crystalline HfF4 (C2/c), etch reaction HfF4(s) + CO(g) → HfF4(CO)(g) by HSE06-D3(BJ)//r²SCAN+rVV10 (remark: only r2SCAN+rVV10 has a lab check's verdict) -> ΔE_rxn per atom removed (overall reaction) 2.07 eV
fluorinated m-ZrO2(-111), F areal density 18.0 × 10¹⁴ cm⁻², reaction Zr* + 4 F* + 3 HNMe2(g) → Zr vacancy + ZrF(NMe2)3(g) + 3 HF(g) at a top Zr atom (originally bonded to already come out onto the surface, 6.4 Å from its site, and has 6 F), rebuilt surface, 1.33 nm² simulation cell by rev-vdW-DF2//r²SCAN+rVV10 (remark: r2SCAN+rVV10 missed its lab check on which materials etch; the surface has many rebuilt forms, and lower ones may exist; the surface is metastable, as it has a lower form) -> ΔE_rxn per atom removed (overall reaction) 5.41 eV
(100) surface of HfF4, reaction Hf* + 4 F* + 2 Al(CH3)3(g) → Hf vacancy + HfF2(CH3)2(g) + 2 AlF(CH3)2(g) at a top Hf atom (originally bonded to 6 F), surface unit cell of 1.52 nm² by r²SCAN+rVV10 (remark: this method missed its lab check on which materials etch) -> ΔE_rxn per atom removed (overall reaction) 4.01 eV
α-AlF3(01-12) at its fivefold site, reaction Al* + 3 F* + 2 NH3(g) → Al vacancy + AlF3(NH3)2(g) at a top Al atom (originally bonded to 5 F), 1.92 nm² cell by RPBE//r²SCAN+rVV10 (remark: not checked against measurements) -> ΔE_rxn per atom removed (overall reaction) 1.12 eV
crystalline CuCl2 (C2/m), etch reaction CuCl2(s) + 2 Hacac(g) → Cu(acac)2(g) + 2 HCl(g) by r²SCAN+rVV10 -> ΔE_rxn per atom removed (overall reaction) 1.55 eV
fluorine-passivated α-Al2O3(0001) with 10.2 fluorine atoms per nm², reaction Al* + 3 F* + NH3(g) → Al vacancy + AlF3(NH3)(g) at a top Al atom (originally bonded to 3 F and 3 O), rebuilt surface, 1.37 nm² simulation cell by RPBE//r²SCAN+rVV10 (remark: not checked against measurements; the starting site has a lower form; the surface has many rebuilt forms, and lower ones may exist) -> ΔE_rxn per atom removed (overall reaction) 1.35 eV
bulk ZrF4 (C2/c), etch reaction ZrF4(s) + 2 Hdmae(g) → ZrF2(dmae)2(g) + 2 HF(g) (dmae = 2-dimethylaminoethoxide) by HSE06-D3(BJ)//r²SCAN+rVV10 (remark: only r2SCAN+rVV10 has a lab check's verdict) -> ΔE_rxn per atom removed (overall reaction) 2.08 eV
fluorinated (010)-oriented beta-phase Ga2O3, fluorine areal density 11.6×10¹⁴ cm⁻², reaction Ga* + 3 F* + DME(g) → Ga vacancy + GaF3(DME)(g) (DME = 1,2-dimethoxyethane) at a top Ga atom (originally bonded to 3 F and 2 O), surface unit cell of 1.37 nm² by RPBE//r²SCAN+rVV10 (remark: not checked against measurements; the surface is metastable, as it has a lower form) -> ΔE_rxn per atom removed (overall reaction) 1.53 eV